| crystal | symmetry | system | method | remark | surface energy [J/m²] |
|---|---|---|---|---|---|
| SrCuSb | P63/mmc | (11-20) surface, 4.5 Å film | r²SCAN | doubtful: it includes the strain energy of another functional's geometry | 0.81 |
| Pt6STe5 (010) surface | Cm, #8 | film 11.7 angstroms in thickness | PBE | doubtful: it includes the strain energy of another functional's geometry | 0.88 |
| millerite (NiS) | - | (11-20) facet, film 4.7 angstroms in thickness | SevenNet-l3i5 (machine-learned potential) | - | 0.47 |
| CoNiAl2 (001) surface | P2_1, #4 | film 13.7 angstroms in thickness | MACE-MPA-0 (machine-learned potential) | - | 2.48 |
| HfO2 (100) surface | Pca2_1, #29 | film 5.2 angstroms in thickness | PBE | doubtful: it includes the strain energy of another functional's geometry | 1.28 |
| SnSi2CGe2 (010) surface | Cm, #8 | film 7.4 angstroms in thickness | LDA | doubtful: it includes the strain energy of another functional's geometry | 0.94 |
| pyrite-type PdSe2 (010) surface | - | film 9.4 angstroms in thickness | r²SCAN | doubtful: it includes the strain energy of another functional's geometry | 0.29 |
| CaCo2As2 | I4/mmm | (101) surface, 7.4 Å film | PBEsol | - | 1.18 |